Sc2Ag2Cu2CdIn [P-4m2] was studied in PBEsol (remark: doubtful), where its transverse speed of sound in a polycrystal equals 2.097 km/s and its elastic Debye temperature equals 272.1 K.

Within PBEsol, Hg3PI3 [Pm] (on the lattice of Hg3AsI3) is found to have a transverse speed of sound in a polycrystal of 0.983 km/s and an elastic Debye temperature of 98.44 K.

tetragonal Sc2ZnAl [P4/mmm] was studied in GAM, where its transverse speed of sound in a polycrystal equals 3.768 km/s and its elastic Debye temperature equals 465.8 K.

Within SevenNet-l3i5 (machine-learned potential), triclinic Zr4C2NO [P-1] is found to have a transverse speed of sound in a polycrystal of 3.982 km/s and an elastic Debye temperature of 567.1 K.

CsTlIn2ICl3 [P1] (P1 order with 45% unlike pairs) was studied in PET-MAD-S 1.6 (machine-learned potential), where its transverse speed of sound in a polycrystal equals 0.999 km/s and its elastic Debye temperature equals 100.1 K.

Within r2SCAN, orthorhombic Sr2PtO4 [Cmmm] is found to have a transverse speed of sound in a polycrystal of 2.737 km/s and an elastic Debye temperature of 354.5 K.

Within PBEsol, TiCo2 [C2/m] is found to have a transverse speed of sound in a polycrystal of 3.346 km/s and an elastic Debye temperature of 493.5 K.

monoclinic La3Al15Si5O37 [Cc] was studied in PBEsol (remark: doubtful: the cell isn't fully relaxed), where its transverse speed of sound in a polycrystal equals 3.790 km/s and its elastic Debye temperature equals 579.3 K.

Within r2SCAN, orthorhombic MgCdHgTe3 [C2221] is found to have a transverse speed of sound in a polycrystal of 1.554 km/s and an elastic Debye temperature of 159.1 K.

Within MACE-MPA-0 (machine-learned potential), Ti3V3MoCo [Fmm2] is found to have a transverse speed of sound in a polycrystal of 1.870 km/s and an elastic Debye temperature of 260.4 K.

Within PET-MAD-S 1.6 (machine-learned potential), tetragonal Sc4Ru3Pd [I4/mmm] is found to have a transverse speed of sound in a polycrystal of 2.866 km/s and an elastic Debye temperature of 373.2 K.

Within PBEsol, tetragonal Ta2MnPt9 [P4/mmm] is found to have a transverse speed of sound in a polycrystal of 2.454 km/s and an elastic Debye temperature of 329.7 K.

orthorhombic KTlCdSnTe4 [I222] was studied in PBEsol, where its transverse speed of sound in a polycrystal equals 1.456 km/s and its elastic Debye temperature equals 151.7 K.

CaIrCoSi2 [C2] was studied in MACE-MPA-0 (machine-learned potential), where its transverse speed of sound in a polycrystal equals 2.967 km/s and its elastic Debye temperature equals 389.9 K.

InGa3Al3Sb7 [R3m] was studied in r2SCAN, where its transverse speed of sound in a polycrystal equals 2.515 km/s and its elastic Debye temperature equals 267.6 K.

Within PBEsol, monoclinic ordered Ga0.5Al0.5N [C2/m] is found to have a transverse speed of sound in a polycrystal of 4.399 km/s and an elastic Debye temperature of 641.9 K.